Calculated properties

Calculations on Si self-diffusion along the Σ19 (331)[1-10] symmetric tilt grain boundary in diamond-cubic Si (net charge 0 e) with r2SCAN (remark: not checked against measurements; not relaxed in its magnetic state) yield a formation energy of a Si vacancy, E_f^vac of 2.91 eV.